Simulation summary

CoNi3Cu4 [Cmm2], neutral Ni-on-Cu antisite (site 3 of 3), 32-atom cell by PBEsol => density of states within about 0.4 eV of the Fermi energy 1.102 states/eV per atom, spin polarization ratio near the Fermi energy -51.77 %, net spin magnetisation per cell 11.29 Bohr magnetons, largest local spin magnetic moment μ_spin 1.626 Bohr magnetons
Cu2CdSnSTe3 [Cm], Cl substituting for Te (site 2 of 2), 1 in 12 by PBEsol => density of states within about 0.4 eV of the Fermi energy 0.307 states/eV per atom